DFT results

- gas-phase ligand exchange Cu(dmap)2 + AlH3 → CuH(dmap) + AlH2(dmap), dmap: 1-dimethylamino-2-propoxide: ωB97X-D3(BJ) first reactant's reacting Cu–O bond length 1.88 angstrom, first-reactant Mayer bond order for the Cu–O bond that undergoes reaction 1.17, q(Cu) (Hirshfeld, reactant 1) 0.57 e, length of the reacting Al–H bond in the second reactant 1.59 angstrom, Mayer bond order of the reacting Al-H bond in the second reactant 0.95, Hirshfeld atomic charge q(Al) in the second reactant 0.49 e
- amorphous Al2O3 with 7.2 OH per nm², carrying the product of O-H* + RuO4 → O-RuO3(OH)*, reaction RuO3(OH)* + H2 → (RuO3(OH)·H2)* (with its H-H bond parted), 1.11 nm² cell, gas at 10 Pa: transition-state theory on r²SCAN+rVV10 (remark: not checked against measurements; one patch of a glass that a learned potential made; the slab has a lower form) common logarithm of the net per-site reaction rate in s⁻¹ at 150 °C, competition from other reactions ignored 2.0, common logarithm of the net per-site reaction rate in s⁻¹ at 250 °C, competition from other reactions ignored 2.2, common logarithm of the net per-site reaction rate in s⁻¹ at 350 °C, competition from other reactions ignored 2.3, common logarithm of the net per-site reaction rate in s⁻¹ at 450 °C, competition from other reactions ignored 2.4
- monoclinic HfO2 [P21/c], Cu on Hf's site, net spin 1 μB at charge 0 and 2 μB at charge -1, in a metastable form at charge 0: DFT-HSE06 (remark: the same atoms are lower as another defect; may be a broken-symmetry spin state; the spin is unsure) mass-weighted structural difference ΔQ = (Σ mi ΔR_i²)^½ between charge states 0 and -1 2.89 amu^½ Å, peak atomic displacement for the 0/-1 charge-state pair 0.12 angstrom
- aqueous Ga-As scission with H3PO4 as the etching species (Ga(OH)2(H2O)-AsH2 cluster for GaAs), no further explicit waters, etchant at 1 mol/L, a path on which the metal first binds the new group: ωB97M-V/C-PCM//B3LYP-D4 (remark: this method missed its lab check; the change with temperature is unreliable; the metal has fewer neighbors than in many solids, so may react far more easily than its film; the metal may hold too few waters; ωB97M-V's barriers on metals are below measured ones) log10 of the per-bond transition state theory rate in s⁻¹ at 80 °C in 1 M etchant 0.2, log10 of the per-bond transition state theory rate in s⁻¹ at 160 °C in 1 M etchant 2.5
- (2×2) phase of fcc-site O on Ir(111) at 1/4 ML coverage, surface Ir atom (bonded to O and 9 Ir, and to Co of the adsorbate; 1.1 Å below the adsorbate-free surface's top heavy atom) beside reacted CoCp(CO)2 (split into C6H5CoO (on Ir) and CO (on Ir)), coverage 0.98 per nm²: PBEsol ΔSCF on r²SCAN+rVV10 geometries (remark: its lab check passed, but had no case like this; other products may be lower) Ir 4f7/2 BE (vs. EF, one-point calibration to experiment) 60.85 eV, Ir 4f7/2 binding energy shift relative to the substrate peak 0.04 eV
- adsorbed PH3 on Ru(0001): detailed balance with unit sticking on optB88-vdW//rev-vdW-DF2 (remark: the same calculation in rev-vdW-DF2 missed its lab check on binding energies; some starts fell apart, so it may be short-lived) base-10 logarithm of the desorption rate constant in s⁻¹ at 200 °C -0.8, base-10 logarithm of the desorption rate constant in s⁻¹ at 300 °C 1.9, base-10 logarithm of the desorption rate constant in s⁻¹ at 400 °C 3.8
- cleavage of adsorbed SiCl2N(C(CH3)(NCH3))(CH3) into surface-bound N,N'-dimethylacetamidinate and SiCl2 on the silicon-terminated (011) face of IrSi (axes chosen so that b < a < c), Me-amd: N,N'-dimethylacetamidinate: RPBE//rev-vdW-DF2 (remark: not checked against measurements) energy of reaction with all species adsorbed separately -0.52 eV
- amorphous InGaZnO4, O atom (neighbours Ga at 1.83 Å (which has 4 O), Ga at 1.89 Å (4 O), In at 2.16 Å (6 O)), defect-free, quenched sample 5, 1 eV broadening, energy scale calibrated to ZnO's measured peak: r²SCAN with half a core hole (remark: such values missed their lab check; a learned potential made the glass) oxygen K-edge photoabsorption onset (defined by σ reaching 0.25 Mb) 532.31 eV, centre of gravity of the oxygen K-edge X-ray absorption spectrum over 528–548 eV 538.90 eV, oxygen K-edge absorption peak energy (1st of 4 peaks) 533.7 eV, energy of the 2nd of 4 peaks in the O K-edge XANES 535.8 eV, hν at O K-edge XAS peak 3 of 4 538.5 eV, O K-edge NEXAFS peak position (4th of 4) 545.9 eV
- H/Si0.5Ge0.5(100)-(2×1) with 1 H on every dimer atom, reaction Si-H* + BCl3 → Si-BCl2* + HCl (ligand exchange on a hydrogen-ended surface), 1.22 nm² cell: transition-state theory on ωB97M-V//r²SCAN+rVV10 (remark: not checked against measurements; one random arrangement of the alloy) base-10 logarithm of the rate constant (s⁻¹) at 300 °C, with the adsorbed state as the initial state -2.5, base-10 logarithm of the rate constant (s⁻¹) at 400 °C, with the adsorbed state as the initial state -0.3
- aqueous Ge-O scission with NH3 as the etching species (Ge(OH)3-OGe(OH)3 cluster for GeO2), 3 further explicit waters, etchant at 1 mol/L, associative path: ωB97M-V/C-PCM//B3LYP-D4 (remark: this method missed its lab check) ΔG(separated reactants → reactant complex) at 25 °C 9.1 kJ mol⁻¹, first transition-state free energy referenced to the reactants at infinite separation (germanium–nitrogen bond formation, 25 °C) 24.1 kJ mol⁻¹, Gibbs free energy of the first intermediate (adduct) relative to the separated reactants at 25 °C -4.3 kJ mol⁻¹, G(TS2) − ΣG(isolated reactants) for the Ge–O bond-forming step at 25 °C 25.7 kJ mol⁻¹, G_rel of intermediate 2 (adduct, 25 °C, reference: reactants at infinite separation) 14.6 kJ mol⁻¹, ΔG(separated reactants → TS3) at 25 °C with 2 H transfers in TS3 53.1 kJ mol⁻¹
- wurtzite AlN, substitutional zirconium impurity at the aluminum site (ZrAl), net spin 0 μB at charge +1 and 1 μB at charge 0: HISS (remark: this method missed its lab check) E(+/0) - E_VBM 5.06 eV, E_CBM - E(+/0) 1.56 eV
- S diffusion along the Σ11 (113)[1-10] symmetric tilt grain boundary in fcc Cu: DFT-PBEsol (remark: the same calculation in r2SCAN missed its lab check) diffusion activation energy along [1-10], including any defect formation 1.37 eV, diffusion activation energy along [33-2], including any defect formation 1.61 eV, activation energy difference relative to bulk diffusion, along the easiest direction -0.24 eV, ΔQ + E_seg for the direction of lowest activation energy, with ΔQ = Qgb − Q_bulk -0.58 eV